Compound & Space group & System & Method & Remark & Result & experimental value \\
\hline
Ti3SnO8(100) surface & Cmmm & against: GaAs & HSE06, as a correction to r2SCAN & about 0.5 eV more on a face of like energy & ionisation energy by HSE06 8.07 eV; electron affinity by HSE06 4.71 eV & - \\
CdAlBiTe(11-20) surface & R3m & - & HSE06, as a correction to r2SCAN+rVV10 & - & ionisation energy by HSE06 4.93 eV; electron affinity by HSE06 4.05 eV & - \\
MgMnF5(011) surface & P-1 & - & HSE06, as a correction to r2SCAN+rVV10 & - & ionisation energy by HSE06 9.06 eV; electron affinity by HSE06 at the most stable face 5.35 eV & - \\
SrCdGeS4(110) surface & Ama2 & - & HSE06, as a correction to r2SCAN+rVV10 & - & ionisation energy by HSE06 6.85 eV; electron affinity by HSE06 at the most stable face 3.50 eV & - \\
Sr3LaZnRuO8 & Amm2 & (010) surface & HSE06, as a correction to r2SCAN+rVV10 & a learned potential puts a cut that couldn't be used 0.14 J/m² lower; the crystal distorts in a learned potential & ionisation energy by HSE06 6.07 eV; electron affinity by HSE06 at the most stable face 3.50 eV & - \\
NaGa(SO4)2(001) surface & C2/m & - & HSE06, as a correction to r2SCAN+rVV10 & - & ionisation energy by HSE06 7.07 eV; electron affinity by HSE06 0.41 eV & - \\
Cd4Te3Se & P-43m & (110) surface & HSE06, as a correction to r2SCAN+rVV10 & - & ionisation energy by HSE06 5.81 eV; electron affinity by HSE06 at the most stable face 4.28 eV & - \\
Ag3InAl2Se6(103) surface & I-4 & - & HSE06, as a correction to r2SCAN+rVV10 & - & ionisation energy by HSE06 6.16 eV; electron affinity by HSE06 at the most stable face 4.25 eV & - \\
Cu3ScSe3(0001) surface & R-3 & atoms: as cut & HSE06, as a correction to r2SCAN+rVV10 & - & ionisation energy by HSE06 3.85 eV; electron affinity by HSE06 2.20 eV & - \\
SbO(PO4) & C2/c & (100) slab & HSE06, as a correction to r2SCAN+rVV10 & - & ionisation energy by HSE06 10.44 eV; electron affinity by HSE06 5.54 eV & - \\
La3YO6(111) surface & Ia-3 & against: InP & HSE06, as a correction to r2SCAN & - & ionisation energy by HSE06 5.95 eV; electron affinity by HSE06 1.40 eV & - \\
Ca4N2S(010) surface & Pnma & atoms: as cut & HSE06, as a correction to r2SCAN+rVV10 & - & ionisation energy by HSE06 4.34 eV; electron affinity by HSE06 1.33 eV & - \\
wurtzite-kesterite Ag2ZnSiS4(010) surface & - & - & HSE06, as a correction to r2SCAN+rVV10 & - & ionisation energy by HSE06 6.69 eV; electron affinity by HSE06 3.69 eV & - \\
Cu2ZnSiTeSe3(023) surface & P1 & - & HSE06, as a correction to r2SCAN+rVV10 & - & ionisation energy by HSE06 5.79 eV; electron affinity by HSE06 3.82 eV & - \\
MgC2Se2O6F6 & R-3 & (0001) surface & HSE06, as a correction to r2SCAN+rVV10 & - & ionisation energy by HSE06 8.41 eV; electron affinity by HSE06 at the most stable face 2.02 eV & - \\
CaSnF6 & R-3 & (01-12) surface & HSE06, as a correction to r2SCAN+rVV10 & - & ionisation energy by HSE06 11.74 eV; electron affinity by HSE06 at the most stable face 3.62 eV & - \\
CsMg4P3(0001) surface & R-3m & against: water & HSE06, as a correction to r2SCAN+rVV10 & - & ionisation energy by HSE06 1.69 eV; electron affinity by HSE06 -0.14 eV & - \\
ZnMn3O7·3H2O & R-3 & (0001) surface, atoms: as cut & HSE06, as a correction to r2SCAN+U+rVV10 & - & ionisation energy by HSE06 4.04 eV; electron affinity by HSE06 0.39 eV & - \\
beta-gallium oxyhydroxide(100) surface & - & - & HSE06, as a correction to r2SCAN+rVV10 & - & ionisation energy by HSE06 8.14 eV; electron affinity by HSE06 2.72 eV & - \\
yttrium indium oxide(11-20) surface & P63cm & - & HSE06, as a correction to r2SCAN+rVV10 & - & ionisation energy by HSE06 6.64 eV; electron affinity by HSE06 3.04 eV & - \\
wurtzite beryllium oxide(10-10) surface & - & - & HSE06, as a correction to r2SCAN+rVV10 & - & ionisation energy by HSE06 8.35 eV; electron affinity by HSE06 at the most stable face -1.27 eV & BeO (P63mc): electron affinity = 1.5 eV \\
RbBiZnTe3(130) surface & Cmcm & - & HSE06, as a correction to r2SCAN+rVV10 & - & ionisation energy by HSE06 4.79 eV; electron affinity by HSE06 3.92 eV & - \\
SrSmAlO4(110) surface & I4mm & - & HSE06, as a correction to r2SCAN+rVV10 & 4f levels left out & ionisation energy by HSE06 6.97 eV; electron affinity by HSE06 at the most stable face 2.05 eV & - \\
orthorhombic terbium cobaltite(100) surface & - & - & HSE06, as a correction to r2SCAN+rVV10 & about 0.3 eV more on a face of like energy; 4f levels left out & ionisation energy by HSE06 7.30 eV; electron affinity by HSE06 4.16 eV & - \\